First-principles data

Compound & Symmetry & System & Method & Result \\
\hline
PdNi & R-3m & - & LAK & density of states within about 0.2 eV of the Fermi energy 0.364 states/eV per atom; average vF 6.649 10⁵ m/s; spin polarisation near the Fermi level -30.28 %; max. atomic spin moment ms 1.079 μB \\
trigonal Ti2Si3C3Sn2 & P3m1 & in the unit cell of Pb2Si3C3Sn2 & rev-vdW-DF2 & density of states within about 0.2 eV of the Fermi energy 0.813 states/eV per atom; spin polarisation near the Fermi level 14.32 %; max. atomic spin moment ms 0.981 μB \\